r2SCAN gives SrPd3Sn2 in P6/mmm a Sr 4d projected DOS at the Fermi level (states/eV per Sr atom) of 0.58, a Pd 4d projected DOS at the Fermi level (states/eV per Pd atom) of 0.21, a Sn 5s projected DOS at the Fermi level (states/eV per Sn atom) of 0.064 and a Sn 5p projected DOS at the Fermi level (states/eV per Sn atom) of 0.41.
r2SCAN predicts that TaRu5Si4 in P4/mmm has an enthalpy of formation of -0.62 eV per atom.